Simulation summary

At the ωB97M-V//ωB97X-D3(BJ) level, the gas-phase formation of Cl⁻ and CHFCl from the loosely held adduct CHFCl2⁻ (remark: not checked against measurements) shows an E_diss at 0 K of 0.57 eV.
At the ωB97M-V//ωB97X-D3(BJ) level, the gas-phase dissociation MoCpBr⁺ → MoCp + Br⁺ (remark: not checked against measurements) shows an E_diss at 0 K of 9.72 eV.
At the ωB97M-V//ωB97X-D3(BJ) level, the gas-phase dissociation GeMe2Cl⁻ → GeMeCl⁻ + CH3 (remark: not checked against measurements) shows an E_diss at 0 K of 2.74 eV.
According to ωB97M-V//ωB97X-D3(BJ), WOCl4(OH2)⁻(g) → WCl4(OH2)(g) + O⁻(g) (remark: not checked against measurements) has an E_diss at 0 K of 7.91 eV.
At the ωB97M-V//ωB97X-D3(BJ) level, the reaction Sn(SiCl3)Cl3⁺(g) → Sn(SiCl3)Cl2(g) + Cl⁺(g) (remark: not checked against measurements) shows an E_diss at 0 K of 6.73 eV.
At the ωB97M-V//ωB97X-D3(BJ) level, the gas-phase dissociation AlCl3(thf)⁻ (in loosely held pieces) → AlCl2(thf)⁻ (as loosely held pieces) + Cl (thf: tetrahydrofuran) (remark: not checked against measurements; the ion is at best metastable; a dipole-bound anion wouldn't show in this basis) shows an E_diss at 0 K of 3.82 eV.
At the ωB97M-V//ωB97X-D3(BJ) level, the gas-phase dissociation SiF3(StBu)⁺ → SiF2(StBu)⁺ + F (remark: not checked against measurements) shows an E_diss at 0 K of 4.55 eV.
According to ωB97M-V//ωB97X-D3(BJ), the reaction SiHCl2⁺(g) → SiHCl(g) + Cl⁺(g) (remark: not checked against measurements) has an E_diss at 0 K of 8.55 eV.
According to ωB97M-V//ωB97X-D3(BJ), the gas-phase dissociation TeMe(vinyl)⁺ → Te(vinyl) + CH3⁺ (remark: not checked against measurements) has an E_diss at 0 K of 4.25 eV.
According to ωB97M-V//ωB97X-D3(BJ), AlO2⁻(g) → AlO(g) + O⁻(g) (remark: not checked against measurements) has an E_diss at 0 K of 6.50 eV.
At the ωB97M-V//ωB97X-D3(BJ) level, the gas-phase dissociation Sn(CH2SiMe3)Cl3⁺ → Sn(CH2SiMe3)Cl2 + Cl⁺ (remark: not checked against measurements; the ion is at best metastable) shows an E_diss at 0 K of 7.20 eV.
At the ωB97M-V//ωB97X-D3(BJ) level, the gas-phase dissociation ReO2F⁺ → ReO2⁺ + F (remark: not checked against measurements; a ground state's spin is unsure) shows an E_diss at 0 K of 5.11 eV.
According to ωB97M-V//ωB97X-D3(BJ), the gas-phase dissociation CH3C≡CH⁺ → CH2C≡CH + H⁺ (parent molecule: propyne) (remark: not checked against measurements) has an E_diss at 0 K of 7.25 eV.
According to ωB97M-V//ωB97X-D3(BJ), the gas-phase dissociation In(OiPr)2⁻ → In(OiPr)⁻ + OiPr (remark: not checked against measurements) has an E_diss at 0 K of 3.68 eV.
At the ωB97M-V//ωB97X-D3(BJ) level, anion fragmentation (ScH2(NH2)⁻ → ScH2 + NH2⁻, gas phase) (remark: not checked against measurements) shows an E_diss at 0 K of 4.13 eV.
According to ωB97M-V//ωB97X-D3(BJ), the gas-phase dissociation NEt2⁺ (rearranged) → NEt + C2H5⁺ (parent molecule: diethylaminyl radical) (remark: not checked against measurements) has an E_diss at 0 K of 6.04 eV.
According to ωB97M-V//ωB97X-D3(BJ), the gas-phase dissociation InH2(NEtMe)⁻ → InH2⁻ + NEtMe (remark: not checked against measurements) has an E_diss at 0 K of 1.75 eV.
At the ωB97M-V//ωB97X-D3(BJ) level, the gas-phase dissociation SiH2(NCMe)⁺ → SiH2⁺ + MeCN (NCMe: acetonitrile) (remark: not checked against measurements) shows an E_diss at 0 K of 3.12 eV.
According to ωB97M-V//ωB97X-D3(BJ), the SiF2 + SH⁺ product channel in the gas-phase dissociation of SiF2(SH)⁺ (remark: not checked against measurements) has an E_diss at 0 K of 4.19 eV.
At the ωB97M-V//ωB97X-D3(BJ) level, the gas-phase dissociation SnH2Ph⁻ → SnHPh⁻ + H (remark: not checked against measurements) shows an E_diss at 0 K of 2.72 eV.
According to ωB97M-V//ωB97X-D3(BJ), the gas-phase dissociation CrF⁺ → Cr + F⁺ (remark: not checked against measurements) has an E_diss at 0 K of 14.41 eV.
At the ωB97M-V//ωB97X-D3(BJ) level, the unimolecular decomposition of gaseous Os(OH)⁺ to OH⁺ and atomic osmium (remark: not checked against measurements; includes a large, rough spin-orbit shift) shows an E_diss at 0 K of 8.17 eV.
According to ωB97M-V//ωB97X-D3(BJ), the gas-phase dissociation Ta(SH)3⁺ → Ta(SH)2 + SH⁺ (remark: not checked against measurements; a ground state's spin is unsure) has an E_diss at 0 K of 7.03 eV.
According to ωB97M-V//ωB97X-D3(BJ), the dissociation of RuOCl4⁻ into RuOCl3⁻ and Cl in the gas phase (remark: not checked against measurements; unsure, as CCSD(T) disagrees) has an E_diss at 0 K of 2.02 eV.